Simulation summary

Task: estimate the harmonic transition-state theory on rev-vdW-DF2 result for the reaction CF* → C* + F* on Ru(0001) precovered with 3.9 C per nm² (1.02 nm² cell) (remark: this method missed its lab check on clean surfaces' barriers; the layer rearranges into a higher form than its reference, and a lower one may exist; the search may have missed a lower arrangement of the layer).
Answer: log10 of the rate constant of the forward reaction in s⁻¹ at 200 °C -1.2, log10 of the rate constant of the forward reaction in s⁻¹ at 300 °C 1.3, log10 of the rate constant of the forward reaction in s⁻¹ at 400 °C 3.0 and log10 kb (s⁻¹ per site, unit coverages) at 300 °C 3.7

Task: estimate the r²SCAN-D4/SMD//B3LYP-D4 result for the Si–O bond-breaking reaction of H₃PO₄ with the aluminum silicate cluster SiF₃-OAl(OH)₂(H₂O) in water (3 extra explicit H2O, [etchant] = 1 M, associative pathway) (remark: this method missed its lab check; the metal has fewer neighbors than in many solids, so may react far more easily than its film; the metal may hold too few waters; forms with a further bridge, which can be much lower, were left out).
Answer: ΔG‡(25 °C, largest rise from reactants or any earlier minimum) 41.9 kJ/mol and common logarithm of the transition-state theory (TST) rate per bond per second in 1 molar etchant at 25 °C 5.5

Task: estimate the ωB97M-V/SMD//B3LYP-D4 result for the second intermediate state on the reaction path for Si–Ge bond rupture by HF in water-solvated SiH₂(GeH₃)-GeH₃ (cluster model for SiGe) (4 further explicit waters, etchant at 1 mol/L, associative path; at this point: with the bond broken and a new group on the center) (remark: a structure keeps a stray imaginary mode).
Answer: Wiberg bond order (WBO) of the silicon–germanium bond to the leaving group 0.06, IAO partial charge of the central Si 0.88 e, IAO atomic charge on the departing Ge atom -0.29 e and WBI(Si–F, new bond) 0.55

Task: estimate the ωB97X-D3(BJ) result for the transition state at which SiH2Cl2 silylates Hf(N(CH3)2)4 in the gas phase, yielding Hf(N(CH3)2)3(SiHCl2) + HN(CH3)2 (step 2 of 2 on the singlet surface).
Answer: r_Hf–N (bond cleaved in the reaction) 2.48 Å, Mayer bond index of the Hf-N bond that the reaction cleaves 0.32, r_H–Si (bond cleaved in the reaction) 2.50 Å, Mayer bond index of the H-Si bond that the reaction cleaves 0.11, Hf–Si distance (bond formed in the reaction) 3.53 Å and Mayer bond order (MBO) of the Hf–Si bond created during the reaction 0.13

Task: estimate the LAK on r²SCAN geometries result for GaAlAs₂ (space group P-4m2) in which C replaces 1.56% of the As atoms (3.4×10²⁰ cm⁻³) (ordered alloy phase, periodic dopants in the neutral charge state, undoped r2SCAN lattice vectors, spin-orbit effects omitted) (remark: not checked against measurements).
Answer: p/NA 1

Task: estimate the DFT (r2SCAN) result for the recoil ejection of GeH from the surface of Ge(100)-(2×1) with H-saturated dimers (1 H on each dimer Ge) (GeH with 3 Ge-Ge bonds to the surface given a translational kick straight out along the normal, its Ge starting 1.45 Å under the highest atom, in a 1.28 nm² cell at 0 K) (remark: on a coarse k-mesh that may miss the band edges).
Answer: theoretical energy gap of the slab prior to the recoil event 1.39 eV

Q: What does HSE06-D3(BJ)//r²SCAN+rVV10 with a CCSD(T) cluster correction give for the etch step (*N)3Si(NH2) + HF(g) → (*N)3SiF + NH3(g) (HF replacing NH2, with a neighbouring group of the surface as the proton's relay) on Si₃N₄ (amorphous, surface NH₂: 4.3 nm⁻², surface NH: 4.3 nm⁻²) (at the silicon atom originally bound to nitrogen at 1.72, 1.75, 1.77 and 1.77 Å, with the 1.72 Å bond being cleaved, 1.16 nm² slab model) (remark: not checked against measurements; one patch of a glass that a learned potential made; one site of one small amorphous model; the surface is metastable, as it has a lower form)?
A: The adsorption energy of the pre-reaction complex (negative if exothermic) is -0.83 eV.

Task: estimate the r²SCAN+rVV10 result for Zn₀.₆₇Mg₀.₃₃O (wurtzite), La content 8.33% of cation sites, compensating cation vacancies 4.17% of cation sites (stress-free, one Zn₂₆Mg₁₆La₄O₄₈ SQS, homogeneous ferroelectric reversal along the path through the layered-hexagonal nonpolar reference) (remark: not checked against measurements; includes an atom's hop to another site).
Answer: Ps = ΔP/2 along the c axis 81.0 μC/cm2

Q: What does DFT (r2SCAN) give for Cu on Zn's site next to Si on Zn's site in wurtzite ZnO in P63mc (charge +1, C1 symmetry, atom: the defect's Si, with 4 O as neighbours)?
A: The maximum eigenvalue of the atom's 3×3 on-site Hessian block (all other atoms frozen) is 44.3 eV/Å², the middle eigenvalue of the on-site force-constant matrix with all other atoms held fixed is 37.9 eV/Å² and the on-site IFC (softest axis, other atoms fixed) is 36.6 eV/Å².

Q: What does DFT (r2SCAN) give for monolayer TaOF₂ (NbOI₂ type) (high-symmetry nonpolar form, relaxed lattice) (remark: not checked against measurements; it has no polar well)?
A: The total energy with respect to the polar structure is 0.0 meV per 8-atom cell.

Task: estimate the RPBE + defect scattering theory result for P on Si's site near Si on Ni's site in dinickel silicide in Pnma (replacing one 4c Ni atom whose nearest neighbor is Si at 2.29 Å) (remark: not checked against measurements; another form has nearly the same energy).
Answer: direction-averaged residual resistivity per atomic percent in the dilute limit 25.8 μΩ cm per at.%

Task: estimate the BEEF-vdW on rev-vdW-DF2 geometries result for an ordered monolayer of the carboxylic acid C13H10O2 (R-COOH → RCOO* + ½ H2, R = biphenyl-4-yl) on bare Ni(111) (3.21 molecules per nm², 1 per cell) (remark: this kind of calculation missed its lab check; such changes were mostly too negative).
Answer: Φ_coated − Φ_uncoated -1.12 eV

Task: estimate the r²SCAN+rVV10//rev-vdW-DF2 result for SiH₃SiH₂SiH₂ adsorbed on the Co/Si-terminated (100) surface of CoSi at an acetylacetonate precoverage of 2.6 nm⁻² (1.56 nm² cell, acac: acetylacetonate) (remark: the same calculation in rev-vdW-DF2 missed its lab check on clean surfaces; the slab's lower magnetic state isn't used).
Answer: formation energy with SiH₄(g) and H₂(g) as reference states -1.51 eV

Task: estimate the DD-PBE0 on HSE06 geometries result for a S–Sb defect pair (S_{Si}–Sb_{Si}) in silicon (charge 0, spin 1/2, about C3v symmetry, nucleus: Si with 4 Si at 2.35 to 2.37 Å, 3.75 Å from the atom with the most spin, mean of 6 alike) (remark: the cell is far too small for this state; the isotropic part lacks core polarization).
Answer: isotropic hyperfine constant a(²⁹Si) -15.2 MHz and silicon-29 dipolar hyperfine coupling constant (A∥ − A_iso)/2 -0.70 MHz

Task: estimate the r²SCAN on r²SCAN+rVV10 geometries result for the adsorbed product of the step AlHMe2 → AlMe2* + H* on bare (0001)-oriented cobalt surface (at a coverage of 1.19/nm²) (remark: the product may have lower forms).
Answer: Φ (with adsorbate) 4.55 eV

Task: estimate the hybrid DFT (HSE06) result for interstitial O near the interface of amorphous SiO2 on amorphous InGaZnO4 (5.1 Å into the amorphous InGaZnO4 from interface 1, bonded to 1 O at charge +2, bonded to 1 Ga + 1 In + 1 Zn at charge 0) (remark: one site in one model; the glass itself may hold the carrier; includes a wider rearrangement of the stack; the defect moves or rebonds away from this site; not converged with the cell's size; its depth differs with its charge; this method missed its lab check).
Answer: (+2/0) charge transition level above the VBM of amorphous InGaZnO₄ 1.67 eV, CTL (+2/0) depth below the a-InGaZnO₄ CBM 0.95 eV, (+2/0) charge transition level above the VBM of amorphous SiO₂ 2.04 eV and CTL (+2/0) depth below the a-SiO₂ CBM 5.43 eV

Task: estimate the HISS result for Ir incorporated on the Ti sublattice in rutile (titania) (total magnetic moment 0 μB for q = -1 and 1 μB for q = -2) (remark: depends on the cell's size; such values missed their lab check).
Answer: energy released on relaxing charge state -1 from the equilibrium geometry of charge state -2 to its own 1.08 eV, Huang–Rhys factor S for relaxation in charge state -1 from the geometry of charge state -2 16, effective harmonic phonon energy of the q = -1 potential energy curve in the -1/-2 configuration coordinate diagram 61 meV and effective harmonic phonon energy of the q = -2 potential energy curve in the -1/-2 configuration coordinate diagram 57 meV

Q: What does harmonic transition-state theory on rev-vdW-DF2 give for the reaction TiCpCl2* → TiCl2* + (Cp)* on Si/Ti-terminated Ti5Si3(0001) (remark: this method missed its lab check on barriers; the program warned about an electronic state; an adsorbate's ring lies on the surface, and has nearly left its metal)?
A: The log10 of the rate constant of the forward reaction in s⁻¹ at 200 °C is 6.2, the log10 of the rate constant of the forward reaction in s⁻¹ at 300 °C is 7.3 and the log10 of the rate constant of the forward reaction in s⁻¹ at 400 °C is 8.2.

Task: estimate the RPBE result for ZnS in F-43m (in tension along [100], other stresses relaxed) (remark: not checked against measurements; in r2SCAN an instability sets in before the peak).
Answer: engineering tensile strain at peak stress 50 %

Q: What does LAK on r²SCAN geometries give for an O atom (bonded to 4 Zn at 1.91 to 2.03 Å) in amorphous In-Zn-O with In:Zn = 1:5 (pristine, quenched model 6) (remark: such values missed their lab check; a learned potential made the glass)?
A: The C_Q(¹⁷O) is 2.08 MHz.

Q: What does DFT (PBEsol) give for the band of the O-H stretch of weakly hydrogen-bonded OH bonded to two Al (the higher in wavenumber of 2 such; one mode per cell) at the reacting site before the step O-H* + O-SiMe2(NMe2)* → (O)2SiMe2* + HNMe2 (earlier: SiMe2(NMe2)2 binds at O-H and loses NMe2 as HNMe2) on (0001)-oriented α-Al₂O₃ with a hydroxylated surface (15.3 bridging OH sites/nm²) (lateral cell size 1.4 nm²) (remark: not checked against measurements)?
A: The IR intensity per cell with the field normal to the surface is 42 km/mol.

Task: estimate the hybrid DFT (HSE06) result for an In-on-P antisite defect in indium(III) phosphide (charge -1, spin 1/2, about Cs symmetry, nucleus: P with 4 In at 2.54 to 2.61 Å, 4.14 Å from the atom with the most spin, mean of 2 alike) (remark: the isotropic part lacks core polarization).
Answer: ³¹P A-tensor principal component of least magnitude 56.8 MHz, ³¹P principal hyperfine coupling constant (intermediate in magnitude) 57.9 MHz and strongest principal phosphorus-31 hyperfine coupling 99.3 MHz

Q: What does r²SCAN on r²SCAN+rVV10 geometries give for a C atom (in CH3; bonded to 3 H, and to Si of the surface) of reacted AlMe3 (split into C2H6AlCl (with Cl from the slab, on Cl) and CH3 (on Si)) on dimerized (100) surface of Si₀.₅Ge₀.₅ with (2×1) periodicity and one chlorine atom adsorbed on each dimer atom (at a coverage of 0.82/nm²) (remark: one random arrangement of the alloy; other products may be lower)?
A: The C Bader charge (ground state) is -0.73 e, the Q_Bader of C (final state, incl. core-hole charge) is -1.46 e and the change in adsorbate Bader electron population from the ground state to the core-hole state (overestimates electron transfer) is 0.30.

Task: estimate the DFT (r2SCAN) result for a N–Ta defect pair (N_{O}–Ta_{Hf}) in ordered Hf₀.₅Zr₀.₅O₂ in Pc (alloy with ordered site occupancies, energetically preferred defect structure taken separately for each charge) (remark: not checked against measurements).
Answer: lowest eigenvalue of the elastic dipole tensor in charge state -2, with the Fermi level at the VBM (positive for lattice expansion) 0.9 eV, second-largest principal value of the elastic dipole tensor Pij at q = -2 with the Fermi level at the valence band edge (positive sign for expansion) 8.2 eV and highest principal component of the elastic dipole tensor, P_max (charge state -2, Fermi level at the valence band maximum, positive for expansion of the host) 13.4 eV